Computed values

Within r²SCAN, Ca<sub>7</sub>V<sub>3</sub>N<sub>9</sub>(100) (P2<sub>1</sub>/m, #11) is found to have a surface formation energy of 1.25 J/m².